Computed values

Crystal; Case; Method; Remark; Result
migration of Ta atoms along the symmetric Σ7 [-111] tilt grain boundary on the (321) plane in fcc Rh; -; RPBE; the same calculation in r2SCAN missed its lab check; "energy of the substitutional Ta above the most stable state of Ta there 0.00 eV; energy of the pair of substitutional Ta and a vacancy on Rh sites above the most stable state of Ta there 0.89 eV"
tantalum diffusing through bulk molybdenum; -; r²SCAN; this method missed its lab check; "energy of the substitutional Ta above the most stable state of Ta there 0.00 eV; energy of the pair of substitutional Ta and a vacancy on Mo sites above the most stable state of Ta there 3.06 eV"
Ta diffusion along the coincidence interface of Mo(110) with β-Si3N4(0001); 15:2 coincidence cell, rotation angle 19.5°, Si3N4 strained by 3.6% and 1.5%; r²SCAN; "this method missed its lab check; an idealized interface"; "energy of the substitutional Ta above the most stable state of Ta there 0.00 eV; energy of the pair of substitutional Ta and a vacancy on Mo sites above the most stable state of Ta there 0.82 eV; energy of the Ta interstitial or interstitialcy above the most stable state of Ta there 0.87 eV"